When LaNpO$_2$Cl$_2$ (No. 99) is calculated with r2SCAN meta-GGA, the energy separation to the next valence band of the same spin is 0.21 eV.

We ran r2SCAN meta-GGA on La2Rh3PtIn2 (P3m1) and found that its lanthanum 5d density of states at the Fermi energy per eV per lanthanum atom is 0.60, its lanthanum 4f density of states at the Fermi energy per eV per lanthanum atom is 0.043, its rhodium 4d density of states at the Fermi energy per eV per rhodium atom is 0.43, its platinum 5d density of states at the Fermi energy per eV per platinum atom is 0.16, its indium 5s density of states at the Fermi energy per eV per indium atom is 0.054 and its indium 5p density of states at the Fermi energy per eV per indium atom is 0.40.

When lanthanum gallium telluride (La$_2$GaTe) (No. 123) is calculated with r2SCAN+rVV10, the principal component of the electric field gradient at the gallium site is -2.84 ×10²¹ V/m², the asymmetry parameter of the electric field gradient at Ga is 0.00, the absolute value of eQV_zz/h at the gallium nucleus is 11.8 MHz, the highest Ga NQR frequency is 5.88 MHz, the principal component of the electric field gradient at the tellurium site is -3.09 ×10²¹ V/m² and the asymmetry parameter of the electric field gradient at Te is 0.00.

When 121Sb Mössbauer spectroscopy of strontium rhodium palladium antimonide (Sr$_2$RhPd$_4$Sb$_3$) (No. 115) is calculated with r2SCAN meta-GGA, the average Mössbauer isomer shift (IS) referenced to InSb is 1.25 mm/s.